Task: estimate the HSE result for hydrogen at the carbon position (site 1 of 2) in Hf₄NbC₂N₃ [#8] (1 in 6).
Answer: ΔE_sub 1.68 eV